DFT results

formula & space group & system & theory & remark & result & measured \\
\hline
BaZnGa$_3$ & No. 107 & - & PET-OMat-S (machine-learned potential) & - & atomic volume 23.1 Å3/atom & - \\
Rh$_2$ZnAl & No. 123 & - & AM05 & without LO-TO splitting & highest phonon wavenumber at q = 0 (without LO–TO splitting) 352 1/cm & - \\
HfPdNiCu & No. 47 & - & DFT (PBEsol) & - & bulk modulus 181 GPa & - \\
SrCa$_3$Au$_4$Sb$_4$ & No. 42 & - & DFT (PBEsol) & - & E$_{form}$ -0.78 eV/atom & - \\
TaGe$_2$ & No. 70 & - & PET-MAD-S 1.6 (machine-learned potential) & - & frequency of the lowest Γ-point optical mode (negative values denote imaginary frequencies) 89.16 1/cm & - \\
Sc$_2$S$_3$ & No. 15 & - & WC & doubtful: it includes the strain energy of another functional's geometry & E$_{form}$ -1.97 eV/atom & Sc2S3 (Fddd): formation enthalpy -1171.5 kJ/mol (298 K) \\
SrAl2Y & Fm-3m & - & PET-OMat-S (machine-learned potential) & without LO-TO splitting & highest phonon wavenumber at q = 0 (without LO–TO splitting) 203 1/cm & - \\
V2AlC MAX phase & P63/mmc & -1% uniaxial strain along [11-20] & r2SCAN meta-GGA & - & DOS within ~0.2 eV of E$_F$ 0.538 states/eV per atom; E$_{strain}$ 1.220 meV/atom; tension-positive uniaxial stress -3.204 GPa & - \\